DFT results

harmonic transition-state theory on r2SCAN+rVV10//rev-vdW-DF2 run on reaction Ru(CH2CHCH2)2(cod)* → Ru(CH2CHCH2)2* + cod* on Ru(0001) precovered with 7.5 CO per nm², 1.59 nm² cell, cod: 1,5-cyclooctadiene (remark: the same calculation in rev-vdW-DF2 missed its lab check on clean surfaces' barriers; only an estimate, as no saddle converged; may be too fast, as any rise to the separated fragments isn't counted) finished: log10(k_1/s⁻¹), forward step, T = 200 °C = -10.3, log10(k_1/s⁻¹), forward step, T = 300 °C = -6.0, log10(k_1/s⁻¹), forward step, T = 400 °C = -3.0, log10 of the reactive sticking coefficient at 300 °C, neglecting site blocking by the layer = -5.2